Task: estimate the PBEsol on HSE06 geometries result for Rh on Si's site in 4H-SiC [P63mc] (4H polytype, charge 0, spin 1/2, on the hexagonal site of Si, about Cs symmetry, nucleus: Si with 4 C at 1.84 to 1.89 Å, 3.12 Å from the atom with the most spin, mean of 2 alike) (remark: the isotropic part lacks core polarization).
Answer: Fermi-contact hyperfine coupling a for silicon-29 6.16 MHz and anisotropic part b of the silicon-29 hyperfine interaction (where A∥ = a + 2b) -0.45 MHz